First-principles data

Formula, Space group, System, Functional, Remark, Result
Sc₃Ru₂In₃, P31m, "neutral Inᵢ, cell size N_atoms = 24", PBEsol+DMFT, -, maximum long-time d-shell magnetic moment in the paramagnetic phase 0.099 μB; largest instantaneous d-shell magnetic moment 1.460 μB
Pd₃AsSe, C2/m, -, PET-OMAD-S (machine-learned potential), -, mean atomic volume 17.5 A^3/atom
rock-salt NpTe, -, "(110)-oriented surface, t_film = 8.6 Å", HSE12s, doubtful, magnetic moment per atom 2.30 μ_B/atom
Hf₂PbC MAX phase, -, -, DFT-r2SCAN, -, E_f -0.76 eV/atom
L12 Pd₃Sn, -, "Ca(Sn), site fraction 1/8", AM05, doubtful: it includes the strain energy of another functional's geometry, substitution energy E_sub 0.22 eV
Bi₂MoO₆, P4₂/mnm, "Sb(Bi), site fraction 1/8", DFT-r2SCAN, doubtful, cell length c 10.44 Å
wolframite-type MgWO4, P2/c, "Ag substituting for Mg, 1 in 4", DFT-PBEsol, -, substitution energy E_sub 6.60 eV
LuIrSn, P6̄2m, -, optB88-vdW, -, calculated E_gap 0.00 eV
L12 Pt3Sn, Pm-3m, "Au substituting for Sn, 1 in 8", vdW-DF2, -, density of states N(E) averaged over approximately EF ± 0.4 eV 0.625 states/eV per atom
Co₃Cu₄Al, P3m1, -, WC, -, density of states N(E) averaged over approximately EF ± 0.4 eV 0.681 states/eV per atom; spin polarisation in the vicinity of the Fermi level -47.07 %; maximum local spin moment 1.657 μB
ScIn₂N₃, P3m1, -, AM05, -, calculated E_gap 0.79 eV
ZrMoN, P4/nmm, "(100) surface, 8.0 Å film", r2SCAN+SOC, -, surface energy σ 3.09 J/m²